DFT results

Crystal	Space group	Case	Method	Result
SiGeN2O	P1, #1	biaxially strained by +1.5% in the (001) plane	DFT (PBEsol)	lowest zone-center optical phonon frequency (negative if imaginary) 141.4 cm-1
LaAgSi	I4_1md, #109	biaxially strained by +1.2% in the (001) plane	PET-MAD-S 1.6 (machine-learned potential)	lowest zone-center optical phonon frequency (negative if imaginary) 67.18 cm-1
ZrCoAs	F-43m	-2.4% biaxial strain in the (001) plane	HSE06 hybrid DFT	lowest zone-center optical phonon frequency (negative if imaginary) 215.7 cm-1
TiAlSi	P3212	-	DFT (PBEsol)	lowest zone-center optical phonon frequency (negative if imaginary) 83.10 cm-1
Cd2MgSTe2	I-4m2, #119	-	DFT (PBEsol)	lowest zone-center optical phonon frequency (negative if imaginary) 37.44 cm-1
ScGaN2	C2/m	-	r2SCAN meta-GGA	lowest zone-center optical phonon frequency (negative if imaginary) 86.58 cm-1
HfCuIn	Immm, #71	-	PET-OMAD-S (machine-learned potential)	lowest zone-center optical phonon frequency (negative if imaginary) 19.36 cm-1
Mg2AlTaO6	Fm-3m	-	DFT (PBEsol)	lowest zone-center optical phonon frequency (negative if imaginary) -310.1 cm-1; average electronic part of the relative permittivity 4.468; static refractive index n(0) averaged over directions 2.114; optical anisotropy Δn (ne − no) 0.000
MoGeSi	P4/mmm	-	PET-OMat-S (machine-learned potential)	lowest zone-center optical phonon frequency (negative if imaginary) 153.0 cm-1
KAg2VO4	I-42m, #121	-	r2SCAN meta-GGA	lowest zone-center optical phonon frequency (negative if imaginary) 19.93 cm-1
Cd6Se2TeS3	P1, #1	-	r2SCAN meta-GGA	lowest zone-center optical phonon frequency (negative if imaginary) 35.72 cm-1
NaCaYF6	P3, #143	-	PET-MAD-S 1.6 (machine-learned potential)	lowest zone-center optical phonon frequency (negative if imaginary) 84.29 cm-1